Simulation summary

Task: estimate the r2SCAN result for the (010) surface plane of monoclinic BCuS2 (space group Cc).
Answer: specific surface energy 0.49 J/m²

Task: estimate the r2SCAN+rVV10 result for the (101) surface plane of tetragonal lanthanum osmium germanide LaOsGe3 (space group I4mm).
Answer: specific surface energy 1.51 J/m²

Task: estimate the r2SCAN result for the (100) surface plane of orthorhombic Cs4MgBi2 intermetallic (space group Pbca).
Answer: specific surface energy 0.21 J/m²

Q: What does r2SCAN give for the (001) surface plane of tetragonal potassium copper sulfide KCu4S3 (space group P4/mmm)?
A: The specific surface energy is 0.37 J/m².

Q: What does r2SCAN give for the (11-1) surface plane of monoclinic manganese iron silicide MnFeSi2 (space group P21)?
A: The specific surface energy is 2.04 J/m².

Q: What does r2SCAN give for the (021) surface plane of orthorhombic MnIrSn intermetallic (space group Cmcm)?
A: The specific surface energy is 1.28 J/m².

Q: What does r2SCAN give for the (0001) surface plane of trigonal bismuth iridium sulfide BiIr3S6 (space group P-31c)?
A: The specific surface energy is 0.41 J/m².

Task: estimate the r2SCAN result for the (10-10) surface plane of hexagonal antiperovskite Ba3BiN.
Answer: specific surface energy 0.44 J/m²

Q: What does r2SCAN give for the (001) surface plane of tetragonal calcium magnesium sulfide Ca4MgS5 (space group I4/m)?
A: The specific surface energy is 0.48 J/m².

Task: estimate the r2SCAN+rVV10 result for the (100) surface plane of orthorhombic cesium tantalum telluride Cs3TaTe4 (space group Pnma).
Answer: specific surface energy 0.27 J/m²

Q: What does r2SCAN give for the (010) surface of Cs2Li2SnO4 (space group P-1)?
A: The specific surface energy is 0.32 J/m².

Q: What does r2SCAN give for the (100) surface plane of tetragonal tin sulfide Sn4S5 (space group I4/m) (remark: perhaps lowered by a distortion)?
A: The specific surface energy is 0.12 J/m².

Task: estimate the r2SCAN result for the (100) surface plane of tetragonal Al2O6Te (space group P42/mnm).
Answer: specific surface energy 1.72 J/m²

Task: estimate the r2SCAN result for the (102) surface of LaSeS (space group P21/c).
Answer: specific surface energy 0.59 J/m²

Task: estimate the r2SCAN result for the (010) surface plane of orthorhombic MnRuSn intermetallic (space group Pnma).
Answer: specific surface energy 1.25 J/m²

Q: What does r2SCAN+rVV10 give for the (10-12) surface plane of hexagonal GeHf4N3 (space group P63/mmc)?
A: The specific surface energy is 2.30 J/m².

Q: What does r2SCAN+rVV10 give for the (111) surface plane of tetragonal BrH4P (space group P4/nmm)?
A: The specific surface energy is 0.26 J/m².

Q: What does r2SCAN give for the (001) surface plane of monoclinic CN2Na2 (space group C2/m)?
A: The specific surface energy is 0.41 J/m².

Task: estimate the r2SCAN+rVV10 result for the (100) surface plane of orthorhombic Be2SeTe (space group Pna21).
Answer: specific surface energy 0.57 J/m²

Q: What does r2SCAN give for the (312) surface plane of tetragonal strontium lanthanum oxide SrLa2O4 (space group I-42d) (remark: perhaps lowered by a distortion)?
A: The specific surface energy is 1.04 J/m².

Q: What does r2SCAN+rVV10 give for the (0001) surface plane of hexagonal zinc aluminum boride ZnAl2B6 (space group P6/mmm) (remark: perhaps lowered by a distortion)?
A: The specific surface energy is 1.35 J/m².

Q: What does r2SCAN give for the (210) surface plane of monoclinic rubidium mercury aluminum selenide RbHgAlSe3 (space group P21/c)?
A: The specific surface energy is 0.13 J/m².

Q: What does r2SCAN give for the (10-11) surface plane of rhombohedral nickel beryllium silicide Ni2Be3Si (space group R3m) (without spin polarization)?
A: The specific surface energy is 1.93 J/m².

Task: estimate the r2SCAN+rVV10 result for the (013) surface of CsRbK2Pd2P4 (space group Amm2) (remark: may be polar).
Answer: specific surface energy 0.55 J/m²